Zr3TiS8 (R-3m) | rev-vdW-DF2 | average volume per atom 22 Å3/atom